First-principles data

* quartz (SiO2) [P3221], (0001) surface plane, 12.7 Å film: MACE-MPA-0+D3(BJ) (machine-learned potential) surface energy 2.4 J/m2; vs experiment: SiO2 (quartz, P3121): mean surface energy = 0.78 J/m² (powder)
* CrB-type YGe [Cmcm], (010) surface plane, 16.1 Å film: PW91 (remark: doubtful: it includes the strain energy of another functional's geometry) surface energy 0.9 J/m2
* FeNiB2 [Amm2], (010) surface plane, 8.6 Å film: CHGNet 0.3.0 (machine-learned potential) surface energy 1.5 J/m2
* rutile TiO2 [P42/mnm], (100) surface plane, 4.6 Å film: PBE+U (remark: doubtful: it includes the strain energy of another functional's geometry) surface energy 0.7 J/m2; vs experiment: TiO2 (rutile, P42/mnm): mean surface energy = 2.2 J/m² (anhydrous surface)